First-principles data

According to HSE, orthorhombic dinitrogen oxide (Pnma) has a calculated Eg of 7.55 eV.

At the GGA-PBEsol level, cubic ordered Mg0.75Zn0.25Te (P-43m) (temperature: 300) shows a κL along the c axis at 300 K from the phonon BTE with PBEsol of 8.32 W m⁻¹ K⁻¹.

According to r2SCAN with independent particles and HSE06's gap, where absorption reaches 1 per μm, calcite-type indium(III) borate (gap: HSE06, wavelength: 589, thickness: 500) (remark: by direct transitions alone, 0.53 eV above the indirect gap) has an optical absorption edge taken at α = 1 μm⁻¹ of 5.32 eV.

At the r²SCAN level, tetragonal intermetallic W3Mo4 (I4/mmm) shows a calculated density of 14.09 g/cc, a decomposition energy ΔEd (compound minus competing phases) of 6 meV/atom, a cohesive energy (E_coh) of 6.63 eV atom⁻¹ and an electronic DOS g(EF) of 0.52 per eV per atom.

According to Boltzmann equation in r2SCAN, pyrite-type magnesium ditelluride (Pa-3) has a ratio of coherence conductivity κc to total lattice thermal conductivity κL at 300 K (BTE with the r2SCAN functional) of 2.00 %, a κL anisotropy (max/min) at 300 K from the r²SCAN phonon BTE of 1.00, a lattice thermal conductivity along the least conductive direction at 300 K (BTE, r2SCAN) of 4.01 W m⁻¹ K⁻¹, a r2SCAN Boltzmann-equation mean phonon linewidth relative to frequency at 300 K of 1.50 % and a Tr(κL)/3 (r2SCAN, T = 300 K) of 4 W m⁻¹ K⁻¹.

According to G0W0 with spin-orbit coupling, TlLaO3 (P21/m) has a calculated Eg of 2.95 eV.

At the r2SCAN, from the Fermi surface level, B20 cobalt monosilicide (P2_13) shows a directionally averaged Drude plasma energy of 0.88 eV.

According to Ziman's formula (on r2SCAN's electron-phonon coupling, with PBEsol's spin-orbit correction), tetragonal intermetallic PdAu3 (I4/mmm) has a d ln ρe-ph/dT at T = 300 K (r2SCAN, SOC-corrected where applicable) of 0.346 % per K.

According to r2SCAN+rVV10, half-Heusler ScNiBi (F-43m) has a formation energy of -0.71 eV atom⁻¹.

According to r²SCAN, a (10-10)-oriented trigonal intermetallic Co2Al surface (P-3m1) has a surface formation energy of 2.46 J m⁻².

According to r2SCAN+rVV10, tetragonal Cu2ZnSiTe4 (I-4) has a lattice thermal conductivity κa at 300 K from r2SCAN BTE calculations of 8.83 W m⁻¹ K⁻¹, a b-axis κl at T = 300 K obtained by solving the BTE with the r²SCAN functional of 8.83 W m⁻¹ K⁻¹, a κL along c at 300 K (r2SCAN-BTE) of 8.41 W m⁻¹ K⁻¹, a phonon MFP at 50% of cumulative κL at 300 K from the Boltzmann transport equation with r2SCAN of 141.8 nm, a direction-averaged phonon thermal conductivity of the isotopically pure crystal at 300 K from the Boltzmann transport equation with r2SCAN of 8.89 W m⁻¹ K⁻¹ and a 4-phonon to total scattering rate ratio for heat-carrying modes (phonon BTE, r2SCAN, 300 K) of 15.1 %.

According to HSE, rhombohedral zinc indium tin oxide (ZnIn2SnO6) (R3) has an a-axis lattice thermal conductivity at 300 K (BTE, HSE06) of 6.50 W m⁻¹ K⁻¹, a b-axis lattice thermal conductivity at 300 K (HSE06, phonon BTE) of 6.50 W m⁻¹ K⁻¹, a κL,c (300 K, BTE, HSE06) of 5.94 W m⁻¹ K⁻¹, a Λ50 at 300 K (phonon BTE, HSE06) of 52.9 nm, an average lattice thermal conductivity without isotope scattering at 300 K from the Boltzmann transport equation using HSE06 of 6.35 W m⁻¹ K⁻¹ and a 4-phonon scattering normalised by total scattering for heat-transporting modes at 300 K (phonon Boltzmann equation, HSE06 hybrid DFT) of 9.9 %.

At the r²SCAN level, monoclinic CdIn4As4Se (Cm) (carriers: holes, per-atom: 0.1) shows a r2SCAN Tc for p-type doping of 0.1 holes per atom of 0.0 K, a r2SCAN superconducting transition temperature from anisotropic theory with 0.1 holes per atom of 0.0 K, a r2SCAN electron-phonon coupling constant λ at a doping of 0.1 holes per atom of 0.33 and a r2SCAN logarithmically averaged phonon energy ħω_log at a doping of 0.1 holes per atom of 9.7 meV.

At the r²SCAN level, Heusler Ni2MnSb (Fm-3m) shows a bulk modulus K of 149 GPa.

At the HSE level, monoclinic Zn3Te2Se (Cc) shows a magnetic moment of 0.00 μB per atom.

At the r2SCAN+rVV10 level, orthorhombic hafnium titanium oxide (Hf2TiO6) (Pbcn) shows an average volume per atom of 11.3 A^3/atom.

At the r²SCAN level, the (001) face of orthorhombic magnesium rhodium germanide (Mg5Rh6Ge) (Immm) shows a vacuum work function of 4.19 eV.

According to r²SCAN, cubic nickel zinc boride (Ni20Zn3B6) (Fm-3m) has a calculated density of 8.49 g/cc, a decomposition energy ΔEd (compound minus competing phases) of -13 meV/atom, a cohesive energy (E_coh) of 4.91 eV atom⁻¹ and an electronic DOS g(EF) of 0.46 per eV per atom.

According to r²SCAN, B1 erbium monoarsenide has a calculated density of 8.48 g/cc, a decomposition energy ΔEd (compound minus competing phases) of -471 meV/atom and an electronic DOS g(EF) of 0.08 per eV per atom.

According to r²SCAN, InTaS2 (P-6m2) has a root-mean-square Fermi speed ⟨v_F²⟩^(1/2) of 5.67 10⁵ m/s, a plasma frequency ωp along a of 4.04 eV, an unscreened plasma frequency along b of 4.04 eV and a plasma frequency along the c axis of 2.86 eV.

According to r2SCAN+rVV10, the (010) surface of AgGe2Te3 (Immm) has a vacuum work function of 4.75 eV.

At the r²SCAN level, monoclinic strontium palladium phosphide (SrPd3P2) (C2/m) shows a formation energy of -0.82 eV atom⁻¹.

At the r²SCAN level, a (010)-oriented orthorhombic Si2Te surface (Cmcm) shows a surface formation energy of 0.05 J m⁻².

According to r²SCAN, monoclinic zinc tin oxide (ZnSnO2) (C2/m) has a bulk modulus K of 48 GPa.